Calculated properties

With r2SCAN, we obtain for trigonal LaMgNi<sub>2</sub>Ge<sub>2</sub> (P-3m1) a G-modulus of 54.7 GPa, a Young's modulus of 139 GPa, a ν of 0.27, a D<sub>calc</sub> of 6.68 g/cm3, a bulk modulus of 101 GPa and a universal anisotropy of 0.92.
With r2SCAN, we obtain for orthorhombic Ti<sub>5</sub>Zn (Cmmm) a Ti–Ti nearest-neighbor distance of 2.79 Å and a shortest Ti–Zn distance of 2.85 Å.
With r2SCAN, we obtain for KYTi2O6 (C2/c) an effective mass m<sub>n</sub>* for electrons 3° away from the c axis of 3.0 m_e, an electron m* (∥ b) of 8.2 m_e and an effective electron mass at 3° to the a* axis of 17 m_e.
With r2SCAN, we obtain for MgIn6Sn (P4/mmm) an average Bader volume per Mg atom of 9.0 Å3, an average Bader volume per In atom of 27.7 Å3 and an average Bader volume per Sn atom of 28.2 Å3.
With r2SCAN, we obtain for orthorhombic GdMoC<sub>2</sub> (Pnma) a mean atomic volume of 13.3 Å^3/atom.
With r²SCAN+rVV10, we obtain for rhombohedral PaOI<sub>2</sub> (R3m) an average Bader volume per Pa atom of 18.8 Å3, an average Bader volume per O atom of 11.4 Å3 and an average Bader volume per I atom of 39.1 Å3.
Calculations on monoclinic MnCo<sub>3</sub>P<sub>4</sub> (Pm) with r2SCAN yield an elastic tensor component C<sub>44</sub> of 141 GPa, an elastic tensor component C<sub>55</sub> of 148 GPa, an elastic tensor component C<sub>66</sub> of 137 GPa, an elastic tensor component C<sub>15</sub> of -2.2 GPa, an elastic tensor component C<sub>25</sub> of -2.2 GPa and an elastic tensor component C<sub>35</sub> of 1.8 GPa.
Calculations on rhombohedral MgMnTe<sub>2</sub> (R3m) with r²SCAN+rVV10 yield a splitting between the top valence band and the next same-spin band of 0.09 eV.
With r2SCAN, we obtain for tetragonal Hf<sub>2</sub>Nb<sub>2</sub>In (I4/mmm) an incompressibility of 127 GPa.
Calculations on orthorhombic Li<sub>5</sub>BiS<sub>4</sub> (Immm) with r2SCAN yield a Bi 6s orbital occupancy per atom of 1.9, an occupied Bi 6s band centre relative to the VBM of -9.84 eV, a Bi 6p orbital occupancy per atom of 2.2, a S 3p orbital occupancy per atom of 5.1 and an occupied S 3p band centre relative to the VBM of -2.22 eV.
With r²SCAN+rVV10 shifted to the HSE06 gap, we obtain for Tl2ScGaCl6 (R-3) an ordinary refractive index at 589 nm of 2.11 and a real part of the refractive index for E ∥ c at 589 nm of 2.07.
With r2SCAN, we obtain for tetragonal La<sub>2</sub>Pd<sub>3</sub>Ga<sub>4</sub>Sn (P-4m2) an average Bader volume per La atom of 22.4 Å3, an average Bader volume per Pd atom of 22.4 Å3, an average Bader volume per Ga atom of 17.1 Å3 and an average Bader volume per Sn atom of 23.9 Å3.
With r2SCAN, we obtain for orthorhombic Y<sub>2</sub>PtAuAl<sub>4</sub> (Amm2) an absorptive part of the interband relative permittivity at 3 eV of 13 and an absorptive part of the interband relative permittivity at 5 eV of 8.9.
Calculations on KCrH2F6 (C2/c) with r²SCAN+U shifted to the HSE06 gap yield a principal refractive index at 589 nm (axis close to the bc-plane normal) of 1.38, a refractive index at 589 nm at 6° to the c axis of 1.43 and a refractive index along the b axis at 589 nm of 1.43.
Calculations on cubic SnAs<sub>2</sub> (Pa-3) with r²SCAN+rVV10 yield an ε′(633 nm) of 11 and an imaginary part of the relative permittivity at 633 nm of 25.
With r²SCAN+rVV10, we obtain for orthorhombic ZnIBr (Ima2) a computed smallest direct gap of 3.87 eV and a computed band gap with SOC of 3.53 eV.
Calculations on SbF5 (I4/m) with r²SCAN+rVV10 yield a V<sub>zz</sub> at the Sb nucleus of 34.8 ×10²¹ V/m², a (V<sub>xx</sub> − V<sub>yy</sub>)/V<sub>zz</sub> at the Sb site of 0.00, a magnitude of the Sb quadrupole coupling constant of 457 MHz and a highest ν<sub>NQR</sub>(Sb) of 137 MHz.
Calculations on trigonal Ba<sub>2</sub>TeBr<sub>2</sub> (P-3m1) with r²SCAN+rVV10 yield a basal-plane hole effective mass of 1.8 m_e and a hole effective mass along the c axis of 14 m_e.
Calculations on NiCoF4 (Cmmm) with r²SCAN+U yield a m(Ni) of -1.75 μ_B and a m(Co) of 2.64 μ_B.
With r2SCAN, we obtain for rhombohedral Ti<sub>4</sub>C<sub>3</sub> (R-3m) a G-modulus of 73.7 GPa, a Young's modulus of 195 GPa, a ν of 0.32, a D<sub>calc</sub> of 4.68 g/cm3, a bulk modulus of 184 GPa and a universal anisotropy of 9.7.
With r2SCAN, we obtain for orthorhombic TaGa<sub>3</sub> (Imm2) a reflectance dip wavelength of 610 nm and a R<sub>min</sub> at the reflectivity dip of 53 %.
With r2SCAN, we obtain for tetragonal Nb<sub>6</sub>MnFe (I4/mmm) a maximum sphere-projected spin moment of 2.78 μ_B.
With r2SCAN, we obtain for hexagonal Zr<sub>6</sub>RuAl<sub>2</sub> (P-62m) a shortest Zr–Ru distance of 2.66 Å and a shortest Zr–Al distance of 2.96 Å.
With r2SCAN, we obtain for tetragonal TiCuGeAs (P4/nmm) an incompressibility of 123 GPa.